| compound | symmetry | case | functional | remark | hole effective mass mh* harmonically averaged over directions [m_0] |
|---|---|---|---|---|---|
| C6H8Al2O4 | P-1 | -1% uniaxial strain along [001] | HSE06+D3(BJ) | doubtful | 1.150 |
| monoclinic C2H8CdI2N4Se2 | P21/c, no. 14 | - | SG4 | - | 2.384 |
| monoclinic Cd2HgZnS4 | Pm, no. 6 | - | LDA | - | 0.277 |
| GeHBr3 | P63 | - | GLLB-SC | - | 2.405 |
| tetragonal Mg2HgZn2Se5 | I-4m2, no. 119 | - | r2SCAN+D4 | - | 0.419 |
| monoclinic Pb3Cd2S5 | C2/m, no. 12 | - | r²SCAN | - | 0.289 |
| orthorhombic InGa4P2As3 | Imm2, no. 44 | - | PBEsol | - | 0.312 |
| tetragonal InGa2AlSb4 | I-4, no. 82 | - | LDA | - | 0.062 |
| triclinic C12H36Cl12O6S6Tc3 | P-1, no. 2 | - | LDA | doubtful | 6.438 |
| monoclinic Pb7STe6 | C2/m, no. 12 | +1% (001) biaxial strain | PBEsol | doubtful | 0.108 |
| monoclinic C4MnNS5 | C2/c, no. 15 | under an applied pressure of 2 GPa | LDA | - | 1.185 |
| rutile SnO2 | P42/mnm, no. 136 | -2.25% (100) biaxial strain | GLLB-SC | - | 1.760 |